Task: estimate the DD-r2SCANH with spin-orbit coupling result for monoclinic Cd3Se2S (Cc).
Answer: smallest vertical gap relative to the band gap Eg, both from DD-r2SCANH 0.00 eV

Q: What does r2SCAN+rVV10 give for cubic Ca2Ta2O7 (Fd-3m)?
A: The formation energy from the elements is -3.36 eV/atom.

Q: What does r2SCAN give for trigonal Rb2Ga4O7 (P-31m)?
A: The ρ_calc is 5.82 g/cm3, the decomposition energy ΔEd (compound minus competing phases) is 30 meV atom⁻¹ and the cohesive energy Ec is 4.54 eV/atom.

Task: estimate the r2SCAN result for tetragonal CuBe2GaTe4 (I-42m).
Answer: bulk modulus K 57 GPa

Task: estimate the r2SCAN result for a (110)-oriented surface of cubic Ca12Be17O29 (F-43m).
Answer: adsorption energy of N2 calculated with this run's functional -0.74 eV

Task: estimate the HSE06 result for Gd7Sc8OsO16 (R3m).
Answer: calculated electronic band gap 0.36 eV

Task: estimate the r2SCAN result for ZrVW (Imma).
Answer: elastic shear modulus 49 GPa and modulus of elasticity in tension 136 GPa

Task: estimate the r2SCAN result for cubic U4Ir7Ge6 (Im-3m).
Answer: ρ_calc 15.18 g/cm3, decomposition energy ΔEd (compound minus competing phases) -17 meV atom⁻¹, cohesive energy Ec 6.28 eV/atom and N(EF) 0.64 per eV per atom

Task: estimate the r2SCAN result for the (111) surface of NbCo5 (F-43m) (slab: large).
Answer: C adsorption energy (r2SCAN) 1.99 eV, O adsorption energy (r2SCAN) -1.51 eV and E_ads(C) − E_ads(O) (r2SCAN) 3.503 eV

Q: What does r2SCAN give for a (102)-oriented surface of tetragonal Fe5Ni3 (P4/mmm)?
A: The specific surface energy is 2.54 J/m2.

Task: estimate the r2SCAN result for cubic La4O (P-43m) (spin-unpolarized).
Answer: volume per atom 35.3 A^3/atom

Q: What does r2SCAN give for Hf2CoSi2 (C2/m)?
A: The total magnetic moment per atom is 0.00 Bohr magnetons per atom.

Task: estimate the a learned potential, on slabs that it relaxed and DFT didn't result for orthorhombic Rb2Pt(CN)4 (Imma).
Answer: area-weighted surface energy of the Wulff shape (MLIP-relaxed slabs, no DFT relaxation) 0.23 J/m2, area fraction of the dominant facet family in the Wulff shape (MLIP-relaxed slabs, no DFT relaxation) 58 %, Wulff shape flatness (MLIP-relaxed slabs, no DFT relaxation) 1.64, equilibrium crystal shape (ECS) elongation from MLFF-relaxed slabs without DFT relaxation 1.43 and sphericity Ψ of the Wulff construction from slabs optimized with a machine-learned interatomic potential and not with DFT 0.85

Task: estimate the r2SCAN result for the (0001) surface of FeCo6 (R-3) (remark: on (0001), next to Co and Fe).
Answer: r2SCAN final-state (FS) energy of N2 split into neighbouring adsorbates -0.27 eV

Task: estimate the r2SCAN result for sillenite-type Bi12TiO20.
Answer: bulk modulus K 61 GPa

Q: What does r2SCAN give for monoclinic TiTa5C6 (C2/m)?
A: The calculated electronic band gap is 0.00 eV.